An H atom (neighbours Zn at 1.71 Å (which has 3 O), Ga at 1.74 Å (4 O); nearest O at 2.51 and 2.58 Å) at interstitial H (charge -1; as H on metal; nearest metals Zn at 1.7 Å, Ga at 1.7 Å, Zn at 2.6 Å, Ga at 3.2 Å and In at 3.3 Å) in a-InGaZnO (In:Ga:Zn = 1:1:2) was studied in LAK on r²SCAN geometries (remark: such values missed their lab check, which had only other elements; a learned potential made the glass; usually not the lowest form at this charge; includes a lasting rearrangement of the glass), where its ²H QCC (C_Q) equals 0.048 MHz and its electric field gradient asymmetry parameter equals 0.76.
Within optB86b-vdW on r²SCAN geometries, a Mo-for-Si substitution (Mo<sub>Si</sub>) in IrSi (No. 62) (rich limits set by the pure elements or spontaneous vacancies, ignoring other compounds) (remark: not checked against measurements) is found to have a Mo impurity formation energy in the Ir-rich limit, referenced to bulk Mo of 1.05 eV and a Mo impurity formation energy in the Si-rich limit, referenced to bulk Mo of 2.34 eV.
Within r2SCAN meta-GGA, interstitial H near the interface of amorphous Al2O3 on bixbyite In2O3(001) (7.3 Å into the bixbyite In2O3 from interface 1, bonded to 1 O at charge +1, bonded to 2 In at charge -1) (remark: one site in one model; one charge is only metastable; its depth differs with its charge; the same calculation in HSE06 missed its lab check) is found to have a +1/0 thermodynamic transition level with respect to the VBM of bixbyite In<sub>2</sub>O<sub>3</sub> of 4.41 eV and a +1/-1 thermodynamic transition level with respect to the VBM of bixbyite In<sub>2</sub>O<sub>3</sub> of 3.01 eV.
Mg on Si's site next to Sc on Si's site in 4H-SiC (P63mc) (4H polytype, charge -1, spin 1, on the hexagonal site of Si and the quasi-cubic site of Si, about C1 symmetry, nucleus: Si with 4 C at 1.81 to 1.89 Å, 1.81 Å from the atom with the most spin) was studied in r²SCAN on HSE06 geometries (remark: the ground state is unsure), where its spin density integrated over the atom's Voronoi cell equals 0.002 electrons.
Within r2SCAN meta-GGA, an O atom (bonded to 2 In and 1 Ga; to 3 In and 1 Ga without the defect; 2.79 Å from the defect) at an O vacancy (charge +2; the missing O was bonded to 4 In; nearest metals In at 2.3 Å, In at 2.3 Å, In at 2.5 Å, In at 2.7 Å and Ga at 3.8 Å) in amorphous InGaO_x (In/Ga = 2/1) (remark: such values missed their lab check; a learned potential made the glass; the sign means little, as η is near 1) is found to have a C_Q(¹⁷O) of 4.29 MHz and an electric field gradient asymmetry parameter of 0.99.
A surface Ti atom (bonded to H and 8 Si, and to Se of the adsorbate; level with the adsorbate-free surface's top heavy atom) beside reacted H2Se (split into HSe (on Si and Ti) and H (on Si and Ti)) on TiSi<sub>2</sub>(001) (Strukturbericht C54, clean surface) (coverage 0.64 per nm²) was studied in r²SCAN ΔSCF on r²SCAN+rVV10 geometries (remark: its lab check passed, but had no case like this; the thin slab distorts; the surface is metastable, as it has a lower form; its calibration, in a metal, may not carry over; other products may be lower), where its Ti 2p3/2 core-level binding energy relative to E<sub>F</sub> (calibrated against one experimental peak) equals 453.98 eV.
Within PBEsol ΔSCF on r²SCAN+rVV10 geometries, a Si atom (bonded to 2 C and 2 Cl) of intact adsorbed SiMe2Cl2 on Ir(111), with a quarter layer of O in fcc hollows (2×2) (coverage 0.98 per nm²) (remark: its lab check passed, but had no case like this; at best metastable, as a reacted form is lower) is found to have a Si 2p3/2 core-level binding energy relative to E<sub>F</sub> (calibrated against one experimental peak) of 101.54 eV.
An In atom (bonded to 6 O; 3.66 Å from the defect) at interstitial H (charge -1; as H on metal; nearest metals In at 1.8 Å, Ga at 2.0 Å, Zn at 2.0 Å, Ga at 2.8 Å and Ga at 3.1 Å) in a-InGaZnO (In:Ga:Zn = 3:2:1) was studied in LAK on r²SCAN geometries (remark: such values missed their lab check, which had only other elements; a learned potential made the glass; usually not the lowest form at this charge), where its C_Q(¹¹⁵In) equals -136 MHz.